Computed values

| Formula | System | Functional | Remark | Result |
|---|---|---|---|---|
| reduced-density amorphous InGaZnO₄ (ρ = 5.53 g cm⁻³) | O atom (neighbours Ga at 1.89 Å (which has 4 O), Ga at 1.90 Å (4 O), Ga at 1.97 Å (4 O); 3.83 Å from the defect) at an O vacancy (charge +2; the missing O was bonded to 2 In and 1 Ga; nearest metals In at 2.5 Å, Ga at 3.0 Å, In at 3.0 Å, Zn at 3.1 Å and In at 3.3 Å), broadened by 1 eV, energy scale aligned to the experimental peak of ZnO | LAK with a full core hole on r²SCAN geometries | such values missed their lab check; a learned potential made the glass | onset of the O K-edge absorption (where the cross-section reaches 0.25 Mb) 532.99 eV; centroid of the O K-edge absorption (over 528 to 548 eV) 538.46 eV; peak energy of the O K-edge absorption (1st of 2 peaks) 535.1 eV; peak energy of the O K-edge absorption (2nd of 2 peaks) 540.4 eV |
| am-In₂O₃ | O atom (of a hydroxyl; neighbours In at 2.18 Å (which has 6 O), In at 2.18 Å (5 O), In at 2.57 Å (6 O); H at 0.970 Å; 0.97 Å from the defect) at interstitial H (charge +1; as a hydroxyl; nearest metals In at 2.6 Å, In at 2.6 Å, In at 2.8 Å, In at 2.8 Å and In at 3.5 Å), broadened by 1 eV, energy scale aligned to the experimental peak of ZnO | r²SCAN with half a core hole | such values missed their lab check; a learned potential made the glass | onset of the O K-edge absorption (where the cross-section reaches 0.25 Mb) 533.63 eV; centroid of the O K-edge absorption (over 528 to 548 eV) 539.43 eV; peak energy of the O K-edge absorption (1st of 2 peaks) 537.3 eV; peak energy of the O K-edge absorption (2nd of 2 peaks) 540.6 eV |
| amorphous In-Ga-Zn oxide (In:Ga:Zn = 4:2:3) | O atom (neighbours Ga at 1.94 Å (which has 5 O), Ga at 2.00 Å (5 O), In at 2.18 Å (5 O), In at 2.22 Å (6 O)), defect-free, quenched sample 1, 1 eV broadening, energy scale calibrated to ZnO's measured peak | r²SCAN with half a core hole | such values missed their lab check; a learned potential made the glass | onset of the O K-edge absorption (where the cross-section reaches 0.25 Mb) 532.21 eV; centroid of the O K-edge absorption (over 528 to 548 eV) 539.25 eV; peak energy of the O K-edge absorption (1st of 4 peaks) 534.2 eV; peak energy of the O K-edge absorption (2nd of 4 peaks) 537.8 eV; peak energy of the O K-edge absorption (3rd of 4 peaks) 540.9 eV; peak energy of the O K-edge absorption (4th of 4 peaks) 546.5 eV |
| amorphous In-Ga-Zn oxide (In:Ga:Zn = 1:1:4) | O atom (neighbours Ga at 1.87 Å (which has 4 O), Zn at 2.01 Å (5 O), Zn at 2.02 Å (4 O), Zn at 2.09 Å (4 O)), defect-free, quenched sample 3, 1 eV broadening, energy scale calibrated to ZnO's measured peak | r²SCAN with half a core hole | such values missed their lab check; a learned potential made the glass | onset of the O K-edge absorption (where the cross-section reaches 0.25 Mb) 532.44 eV; centroid of the O K-edge absorption (over 528 to 548 eV) 538.97 eV; peak energy of the O K-edge absorption (1st of 3 peaks) 534.6 eV; peak energy of the O K-edge absorption (2nd of 3 peaks) 539.2 eV; peak energy of the O K-edge absorption (3rd of 3 peaks) 541.9 eV |
| a-InZnO (In:Zn = 1:1) | O atom (neighbours Zn at 1.90 Å (which has 4 O), Zn at 2.04 Å (4 O), In at 2.11 Å (6 O), In at 2.21 Å (6 O)), defect-free quenched configuration #1, spectral broadening 1 eV, measured ZnO peak used as the energy calibration standard | r²SCAN with half a core hole | such values missed their lab check; a learned potential made the glass | onset of the O K-edge absorption (where the cross-section reaches 0.25 Mb) 531.59 eV; centroid of the O K-edge absorption (over 528 to 548 eV) 538.86 eV; peak energy of the O K-edge absorption (1st of 2 peaks) 535.2 eV; peak energy of the O K-edge absorption (2nd of 2 peaks) 538.2 eV |
| amorphous Ga2O3 | O atom (neighbours Ga at 1.85 Å (which has 4 O), Ga at 1.88 Å (4 O), Ga at 1.92 Å (4 O); 2.38 Å from the defect) at an O vacancy (charge +2; the missing O was bonded to 3 Ga; nearest metals Ga at 2.4 Å, Ga at 2.4 Å, Ga at 3.0 Å, Ga at 3.2 Å and Ga at 3.5 Å), 1 eV broadening, energy scale calibrated to ZnO's measured peak | LAK with a full core hole on r²SCAN geometries | such values missed their lab check; a learned potential made the glass; includes a lasting rearrangement of the glass | onset of the O K-edge absorption (where the cross-section reaches 0.25 Mb) 532.87 eV; centroid of the O K-edge absorption (over 528 to 548 eV) 538.82 eV; peak energy of the O K-edge absorption (1st of 3 peaks) 535.0 eV; peak energy of the O K-edge absorption (2nd of 3 peaks) 539.0 eV; peak energy of the O K-edge absorption (3rd of 3 peaks) 545.0 eV |
| a-InGaO (In:Ga = 1:1) | O atom (neighbours Ga at 1.84 Å (which has 4 O), Ga at 1.86 Å (4 O), In at 2.17 Å (5 O)), defect-free quenched configuration #3, spectral broadening 1 eV, measured ZnO peak used as the energy calibration standard | r²SCAN with a full core hole | such values missed their lab check; a learned potential made the glass | onset of the O K-edge absorption (where the cross-section reaches 0.25 Mb) 532.36 eV; centroid of the O K-edge absorption (over 528 to 548 eV) 538.59 eV; peak energy of the O K-edge absorption (the only peak) 534.4 eV |
| amorphous 3:1:2 indium-gallium-zinc oxide | O atom (neighbours Zn at 1.96 Å (which has 4 O), Zn at 1.97 Å (4 O), Zn at 1.98 Å (4 O), Zn at 2.01 Å (4 O)), defect-free melt-quenched model 3, after rearrangement to a lower-energy configuration, 1 eV broadening, energies calibrated against the measured peak of ZnO | LAK with a full core hole on r²SCAN geometries | such values missed their lab check; a learned potential made the glass | onset of the O K-edge absorption (where the cross-section reaches 0.25 Mb) 532.31 eV; centroid of the O K-edge absorption (over 528 to 548 eV) 538.31 eV; peak energy of the O K-edge absorption (1st of 2 peaks) 536.4 eV; peak energy of the O K-edge absorption (2nd of 2 peaks) 541.2 eV |